Computed values

Within DFT-PBE, WNb (#141) is found to have a mass density of 13.57 g/cc, a mean distance to the closest neighbouring atom of 2.802 Å, a unit-cell parameter a of 6.468 Å and a lattice parameter c of 6.474 Å.
Within DFT-HSE06, Zn2GeHfO6 (#146) (ε_biax = +0.8% in the (0001) plane) is found to have a calculated energy gap of 4.5 eV.
Within MACE-MPA-0 (machine-learned potential), SnCdO3 (#155) is found to have a Voigt–Reuss–Hill shear modulus of 47.29 GPa, a Hill Young's modulus E_H of 127.3 GPa, an elastic modulus C11 of 225.1 GPa, an elastic modulus C12 of 132.7 GPa, an elastic modulus C13 of 90.09 GPa and an elastic modulus C33 of 186.4 GPa.
Within DFT-PBEsol, In2YbSb2 (#164) (remark: doubtful: the cell is unstable against strain in DFT) is found to have an elastic modulus C11 of 47.73 GPa, an elastic modulus C12 of 28.46 GPa, an elastic modulus C13 of 30.69 GPa, an elastic modulus C33 of 47.92 GPa and an elastic modulus C44 of -70.56 GPa.
delafossite CuInO2 (R-3m) (+2.25% biaxial strain in the (11-20) plane, other dimensions held) was studied in DFT-PBEsol, where its min. optical phonon freq. at Γ (imag. as negative) equals 123.4 cm⁻¹.
AlAgPtRu (#129) was studied in DFT-PBEsol, where its mass density equals 12.24 g/cc and its mean distance to the closest neighbouring atom equals 2.660 Å.
Cs2TeBrF6 (#225) was studied in optB88-vdW, where its atomic volume equals 25 A^3/atom.
PbSi7 (#6) was studied in GFN1-xTB (tight binding), where its Voigt–Reuss–Hill shear modulus equals 31.79 GPa, its Hill Young's modulus E_H equals 82.07 GPa, its Voigt-Reuss-Hill Poisson ratio ν_VRH equals 0.291, its longitudinal acoustic velocity (polycrystalline average) equals 5.564 km s⁻¹, its v_t (polycrystal) equals 3.022 km s⁻¹ and its Debye characteristic temperature from elastic data equals 347.6 K.
Within WC, ordered Rb0.5K0.5CaF3 (#225) (uniaxially strained by +3% along [001], zero transverse strain) is found to have a CBM effective mass of 0.53 m0.
Within HSE06@PBE, ordered Cd0.5Zn0.5S (#8) (+0.5% strain applied along the [001] axis) is found to have a calculated direct gap E_g,dir of 2.523 eV.
MgCd4Zn3O8 (Pm) was studied in DFT-PBEsol (remark: doubtful: the gap is so narrow that the bands may be inverted), where its CBM effective mass equals 0.07 m0.
ZnSnO2 (#99) (pressure: 2 GPa) was studied in PBE+D3(BJ), where its unit-cell parameter a equals 3.884 Å, its lattice parameter c equals 15.90 Å, its mass density equals 5.986 g/cc, its mean distance to the closest neighbouring atom equals 2.098 Å, its shortest Zn nearest-neighbour distance equals 1.991 Å and its longest Zn–X distance (X = first-shell neighbor) equals 2.025 Å.
ordered In0.25Al0.75N (#6) (ε_biax = +4.5% in the (001) plane) was studied in DFT-PBEsol, where its CBM effective mass equals 0.20 m0.
TiWGe2Si2 (C2) was studied in SevenNet-l3i5 (machine-learned potential) (remark: without LO-TO splitting), where its top zone-centre optical mode equals 380 cm⁻¹.
BiHgO2 (#11) was studied in DFT-r2SCAN (remark: doubtful: it includes the strain energy of another functional's geometry), where its heat of formation equals -0.8 eV/atom.
Within CHGNet 0.3.0 (machine-learned potential), ordered Rb2K0.5Na0.5AuO (#123) (ε_biax = -3% in the (001) plane) is found to have a strain energy E_s of 8.663 meV per atom and an avg. in-plane stress (+ = tension) of -1.249 GPa.